Computed values

Within DFT-r2SCAN, Hf3PtAl3Si2 in #189 is found to have a NN Pt–Al separation of 2.55 angstrom, a NN Al–Si separation of 2.56 angstrom and a NN Hf–Pt separation of 2.76 angstrom.
CaAg7Zn5 in #44 was studied in DFT-r2SCAN, where its NN Zn–Zn separation equals 2.59 angstrom, its NN Ag–Zn separation equals 2.66 angstrom, its NN Ag–Ag separation equals 2.80 angstrom and its NN Ca–Ag separation equals 3.21 angstrom.